{"formula": "ordered Cd0.75Hg0.25Se", "sg": "P-43m, No. 215", "xc": "r²SCAN", "highest zone-centre vibration of the computed cell [cm⁻¹]": 180.7, "energy of mixing from CdSe and HgSe in the F-43m structure [meV/atom]": 3.444}
{"formula": "CsGeFBr2", "sg": "P21/m", "xc": "r²SCAN", "remark": "doubtful: two programs disagree under PBEsol", "highest zone-centre vibration of the computed cell [cm⁻¹]": 514.4}
{"formula": "ordered Sr2Si0.5Ge0.5O4", "sg": "F222, No. 22", "xc": "r²SCAN", "highest zone-centre vibration of the computed cell [cm⁻¹]": 883.6, "energy of mixing from Sr2GeO4 and Sr2SiO4 in the Fddd structure [meV/atom]": 3.438}
{"formula": "ordered Pb2CdSe0.5S1.5Te", "sg": "Cm, No. 8", "xc": "r²SCAN", "highest zone-centre vibration of the computed cell [cm⁻¹]": 214.0, "energy of mixing from Pb2CdSe2Te and Pb2CdS2Te in the P3m1 structure [meV/atom]": 3.709}
{"formula": "Ba2PbSrO4", "sg": "Cmmm", "xc": "r²SCAN", "highest zone-centre vibration of the computed cell [cm⁻¹]": 428.7}
{"formula": "titanium orthosilicate (TiSiO4)", "sg": "Cmmm, No. 65", "xc": "r²SCAN", "highest zone-centre vibration of the computed cell [cm⁻¹]": 874.4}
{"formula": "Ba2PtSb2Zn", "sg": "Amm2, No. 38", "xc": "MACE-MPA-0 (machine-learned potential)", "highest zone-centre vibration of the computed cell [cm⁻¹]": 165.4}
{"formula": "ordered Al0.25Ga0.75O", "sg": "C2, No. 5", "xc": "r²SCAN", "highest zone-centre vibration of the computed cell [cm⁻¹]": 697.3, "energy of mixing from GaO and AlO in the Immm structure [meV/atom]": -29.56}
{"formula": "CdNa2S4Sn", "sg": "I-4, No. 82", "xc": "r2SCAN+D3(BJ)-ATM", "highest zone-centre vibration of the computed cell [cm⁻¹]": 355.4}
{"formula": "ordered Mg1.25Cd0.75C", "sg": "P-43m, No. 215", "xc": "MACE-MPA-0 (machine-learned potential)", "highest zone-centre vibration of the computed cell [cm⁻¹]": 375.3}
{"formula": "ordered Mg0.5Cd0.25Hg0.25S0.25Se0.75", "sg": "Amm2, No. 38", "xc": "HSE", "highest zone-centre vibration of the computed cell [cm⁻¹]": 321.4, "energy of mixing from Cd3HgSSe3 and Mg3HgSSe3 in the Amm2 structure [meV/atom]": -1.899}
{"formula": "MgS", "sg": "F-43m", "xc": "r²SCAN", "highest zone-centre vibration of the computed cell [cm⁻¹]": 349.8}
{"formula": "KNaAsH", "sg": "P3m1", "xc": "GGA-PBEsol", "highest zone-centre vibration of the computed cell [cm⁻¹]": 1933}
{"formula": "CCo2CuSc", "sg": "P4/mmm, No. 123", "xc": "SevenNet-l3i5 (machine-learned potential)", "highest zone-centre vibration of the computed cell [cm⁻¹]": 604.5}
{"formula": "ordered CuIn0.5Ga0.5S2", "sg": "I-4, No. 82", "xc": "r²SCAN", "highest zone-centre vibration of the computed cell [cm⁻¹]": 340.9, "energy of mixing from CuGaS2 and CuInS2 in the I-42d structure [meV/atom]": 3.771}
{"formula": "Ag2CoS4Sn", "sg": "I-42m, No. 121", "case": "+0.8% equibiaxial strain in (100)", "xc": "r²SCAN", "highest zone-centre vibration of the computed cell [cm⁻¹]": 342.8, "largest spin moment on one atom [μB]": 2.374, "energy relative to the unstrained cell [meV/atom]": 0.426, "mean in-plane stress, positive in tension [GPa]": 0.384}
{"formula": "Ta3W", "sg": "Immm, No. 71", "xc": "PET-OMAD-S (machine-learned potential)", "highest zone-centre vibration of the computed cell [cm⁻¹]": 187.1}
{"formula": "Br2ClF6K3", "sg": "C2/m, No. 12", "xc": "HSE", "highest zone-centre vibration of the computed cell [cm⁻¹]": 480.0, "energy of mixing from KClF2 and KBrF2 in the C2/m structure [meV/atom]": 0.768}
{"formula": "Ca2GeHg", "sg": "I4/mmm, No. 139", "xc": "r²SCAN", "highest zone-centre vibration of the computed cell [cm⁻¹]": 215.2}
{"formula": "CoHfInZn", "sg": "Imm2, No. 44", "xc": "r²SCAN", "highest zone-centre vibration of the computed cell [cm⁻¹]": 209.9}
{"formula": "InSe", "sg": "C2/m", "xc": "r2SCAN+D3(BJ)", "highest zone-centre vibration of the computed cell [cm⁻¹]": 229.4}
{"formula": "Fe2PdAl3", "sg": "P-3m1", "xc": "HSE", "remark": "doubtful: a missing or small moment may come from starting with too little spin, or none", "highest zone-centre vibration of the computed cell [cm⁻¹]": 375.1}
{"formula": "CoMg2O3", "sg": "P-3m1, No. 164", "xc": "rigid-ion Morse (force field)", "highest zone-centre vibration of the computed cell [cm⁻¹]": 695.2}
{"formula": "In3LaRh2", "sg": "P6/mmm, No. 191", "xc": "PET-OMat-S (machine-learned potential)", "highest zone-centre vibration of the computed cell [cm⁻¹]": 235.2}
{"formula": "BGaN2", "sg": "P-4m2, No. 115", "xc": "r²SCAN", "highest zone-centre vibration of the computed cell [cm⁻¹]": 943.9}
{"formula": "AuNiSn4", "sg": "P4/mmm, No. 123", "xc": "PET-OMat-S (machine-learned potential)", "highest zone-centre vibration of the computed cell [cm⁻¹]": 146.5}
{"formula": "CuIn2LiTe4", "sg": "I-4, No. 82", "xc": "r²SCAN", "highest zone-centre vibration of the computed cell [cm⁻¹]": 336.4, "energy of mixing from CuInTe2 and LiInTe2 in the I-42d structure [meV/atom]": 6.125}
{"formula": "CsMnNaTe2", "sg": "I-4m2, No. 119", "xc": "PET-OMat-S (machine-learned potential)", "highest zone-centre vibration of the computed cell [cm⁻¹]": 229.7}
{"formula": "OS3Zn4", "sg": "P-43m, No. 215", "xc": "r²SCAN", "highest zone-centre vibration of the computed cell [cm⁻¹]": 399.9, "energy of mixing from ZnS and ZnO in the F-43m structure [meV/atom]": 76.98}
{"formula": "Cl2CuLi4N", "sg": "Immm, No. 71", "xc": "HSE", "highest zone-centre vibration of the computed cell [cm⁻¹]": 788.2}
{"formula": "Pb2Se3S", "sg": "Fmm2", "xc": "GGA-PBEsol", "highest zone-centre vibration of the computed cell [cm⁻¹]": 357.5}
{"formula": "SrIr2Ge2", "sg": "Fmmm", "xc": "MACE-MPA-0 (machine-learned potential)", "highest zone-centre vibration of the computed cell [cm⁻¹]": 213.8}